Compound & Case & Functional & Remark & Log10 of the equilibrium fractional coverage by the intact molecule, ignoring reactions (250 °C) \\
\hline
amorphous SiO$_{2}$ surface bearing 4.1 OH groups per nm² & 3-hexyne adsorbed, 1.45 nm² cell, gas at 10 Pa & transition-state theory on rev-vdW-DF2//r2SCAN+rVV10 & not checked against measurements; one patch of a glass that a learned potential made; the slab has a lower form & -5.2 \\